Formula, Space group, System, Theory, Remark, Result
hexagonal MoC, "P-6m2, #187", "hydrogen at an interstitial site, H absorbed from H2 gas into its preferred site, coordinated to 3 Mo and 6 C", r2SCAN meta-GGA, not checked against measurements, solution energy without ZPE correction 0.57 eV; solution energy E_sol including zero-point energy 0.70 eV
MeCp-precovered Ir(111) (1.2 ligands/nm²) with adsorbed NH3, -, lateral cell area: 1.61 nm², RPBE//rev-vdW-DF2, the same calculation in rev-vdW-DF2 missed its lab check on clean surfaces, E_ads (negative if bound) -0.50 eV
o-HfO2, "Pca21, #29", "indium incorporated on the hafnium sublattice, Δμi = 0 for all elements, relative to the elemental phases", rev-vdW-DF2 with HSE06 band edges, not checked against measurements, formation energy for EF in the middle of the band gap 5.93 eV; favored charge state for the Fermi level at the gap center -1 e
amorphous InGaZnO4 of low density (5.24 g/cm³), -, "O atom (bonded to 1 In, 1 Ga and 1 Zn; 3.61 Å from the defect) at an O vacancy holding two H (charge 0; as two H on metals; the missing O was bonded to 2 In and 2 Zn; nearest metals Zn at 2.1 Å, In at 2.2 Å, Zn at 2.6 Å, In at 3.2 Å and Ga at 3.4 Å)", r2SCAN meta-GGA, such values missed their lab check; a learned potential made the glass; includes a lasting rearrangement of the glass, ¹⁷O quadrupolar coupling constant C_Q 5.20 MHz; ηQ 0.58